Computed values

W₂Mo₂Se₅Te₃ (space group P3m1)
functional: r2SCAN+rVV10
volume: 22.4 Å^3/atom

Mg₂AgGaTe₄ (space group I4̄2m), under uniaxial strain of +4.5% in the [001] direction
functional: AM05
lowest optical-branch frequency at the BZ center (negative for an imaginary mode): 38.84 cm^-1

Rh₃NiGa₂ (space group P3̄m1)
functional: HISS
computed bandgap energy: 0.00 eV

Ba₂AgO₂Cl (space group R3̄m)
functional: HSEsol
computed minimum direct energy gap: 3.982 eV

tetragonal zircon BiVO₄
functional: r2SCANh
computed bandgap energy: 3.55 eV

Rh₂Ru (space group Immm)
functional: DFT-PBEsol
ΔH_f: 0.01 eV/atom

GeBiTe₂Se (space group C2)
functional: MACE-MPA-0+D3(BJ) (machine-learned potential)
ΔH_f: -0.21 eV/atom

Sr₂Sc₂O₅ (space group C2/m)
functional: DFT (r2SCAN)
volume: 14.7 Å^3/atom

MgLa₂Y (space group P4mm), biaxial ε_∥ = -1.6%, (001) plane
functional: MACE-MPA-0 (machine-learned potential)
volume: 32.4 Å^3/atom

Mg₂HgZnS₄ (space group I4̄2m)
functional: MACE-MPA-0 (machine-learned potential)
Hill shear modulus: 21.00 GPa
Hill Young's modulus E_H: 56.20 GPa
elastic stiffness coefficient c11: 73.99 GPa
elastic stiffness coefficient c12: 51.27 GPa
elastic stiffness coefficient c13: 49.50 GPa
elastic stiffness coefficient c33: 72.06 GPa

MoNi2Al (space group P4/mmm)
functional: DFT (r2SCAN)
density of electronic states g(E) within roughly 0.2 eV on either side of the Fermi level: 0.757 states/eV per atom
mean Fermi velocity ⟨v_F⟩: 3.856 10⁵ m/s

VTaP2 (space group Pmc21)
functional: PET-MAD-S 1.6 (machine-learned potential)
Hill shear modulus: 114.8 GPa
Hill Young's modulus E_H: 275.5 GPa
Poisson's ratio from the Hill-averaged bulk and shear moduli: 0.200
polycrystalline longitudinal elastic wave velocity v_l: 6.079 km/s
polycrystalline shear wave velocity: 3.721 km/s
Debye characteristic temperature from elastic data: 499.1 K

WMoRh₂ (space group P4/mmm)
functional: DFT (r2SCAN)
Debye characteristic temperature from elastic data: 462.4 K

cubic BaZrO3 (space group Pm-3m)
functional: hybrid DFT (HSE06)
computed bandgap energy: 4.72 eV
observed: band gap = 5.3 eV (cubic perovskite)

Ra₄SrO₅ (space group I4/m)
functional: PET-MAD-S 1.6 (machine-learned potential)
Hill shear modulus: 22.19 GPa
Hill Young's modulus E_H: 59.51 GPa
elastic stiffness coefficient c11: 91.13 GPa
elastic stiffness coefficient c12: 49.02 GPa
elastic stiffness coefficient c13: 45.00 GPa
elastic stiffness coefficient c33: 102.4 GPa

Sc₃AlC (space group Cmmm)
functional: MACE-MPA-0 (machine-learned potential)
ΔH_f: -0.53 eV/atom

YAgF4 (space group P4/mmm)
functional: DFT-PBEsol
lowest optical-branch frequency at the BZ center (negative for an imaginary mode): 81.29 cm^-1
average ε_∞: 2.771
optical absorption threshold at 10 per micron: 5.619 eV
reflectivity R(λ = 589 nm): 6.656 %
refractive index n (λ = 589 nm): 1.695
589 nm extinction coefficient: 0.000

LiRhSe₂ (space group R3m)
functional: DFT (r2SCAN)
ΔH_f: -0.84 eV/atom

MgHgS2 (space group R3m)
functional: DFT (r2SCAN)
effective mass of electrons: 0.14 m_0

NiAs-type AlP, under 2 GPa
functional: HSE12s
density of electronic states g(E) within roughly 0.2 eV on either side of the Fermi level: 0.098 states/eV per atom

Mg₂Hg₂STe₃ (space group Pmm2)
functional: DFT-PBEsol
ΔH_f: -0.53 eV/atom

BaSrMg₂ (space group P4/mmm)
functional: PET-OMAD-S (machine-learned potential)
K_0: 18 GPa

Mg₂Si₂PSbAs₂ (space group C2), biaxial ε_∥ = +3%, (001) plane
functional: DFT (r2SCAN)
lowest optical-branch frequency at the BZ center (negative for an imaginary mode): 82.58 cm^-1

InGa₅ScSb₇ (space group R3m)
functional: HSE12s
volume: 30.7 Å^3/atom